- bicrystal of bcc Mo with interstitial O at the asymmetric Σ33 33.6° boundary (-2 -13 5)∥(-3 -3 2), site ranked 8 of 90 by stability with a machine-learned interatomic potential (1 = most stable), 0.72 solute atoms/nm²: RPBE (remark: not checked against measurements) E_seg relative to the most stable site in bulk Mo (negative if bound) -1.83 eV